Computed values

Q: What does PBEsol give for the Σ43 (335)[1-10] symmetric tilt grain boundary in fcc Cu (tension normal to the boundary at 0 K, lateral lattice fixed, 44-site bicrystal, minimum width 2.5 Å, boundary spacing 12 Å, 450 eV cutoff) (remark: not checked against measurements; the cell's two boundaries interact; usually a few % past an instability)?
A: The ideal tensile strength (the highest normal stress) is 19.3 GPa.